Ba2(TeO2)(TeO3) in Pm; r2SCAN; highest longitudinal-optic (LO) polar mode frequency: 749 cm^-1